{"compound": "ScTe2", "space_group": "Pnma", "system": "temperature: 300", "method": "Boltzmann equation in r2SCAN+U+rVV10", "mean lattice thermal conductivity in r2SCAN+U with dispersion forces at 300 K [W/(m K)]": 2.1, "lattice thermal conductivity in its worst direction at 300 K by the Boltzmann equation in r2SCAN+U [W/(m K)]": 1.39, "ratio of the best direction's lattice thermal conductivity to the worst's at 300 K by the Boltzmann equation in r2SCAN+U": 2.45, "mean width of the phonons, as a share of their frequency, at 300 K by the Boltzmann equation in r2SCAN+U [%]": 1.75, "share of the lattice thermal conductivity that is tunnelling between modes at 300 K by the Boltzmann equation in r2SCAN+U [%]": 5.55}